Computed values

| Compound | Space group | Theory | Volume per atom [A^3/atom] |
|---|---|---|---|
| NaTlOsF₆ | #149 | DFT-r2SCAN | 18 |